Computed values

[r2SCAN meta-GGA] SrNiCu2Ga4 (space group R-3m): interband imaginary permittivity ε″ at 3 eV = 12, interband imaginary permittivity ε″ at 5 eV = 8.3
[r2SCAN meta-GGA] BaMg3Rh (space group Pm-3m): interband imaginary permittivity ε″ at 0.5 eV = 7.4, interband imaginary permittivity ε″ at 0.75 eV = 6.1, interband imaginary permittivity ε″ at 1 eV = 4.8, interband imaginary permittivity ε″ at 1.25 eV = 4.4, interband imaginary permittivity ε″ at 1.5 eV = 8.5, interband imaginary permittivity ε″ at 2 eV = 12